{"formula": "(1 0 0)-oriented Pd3Ag4 surface", "sg": "Immm, orthorhombic", "case": "5.6 Å film", "xc": "WC", "surface energy per unit area [J m-2]": 1.65}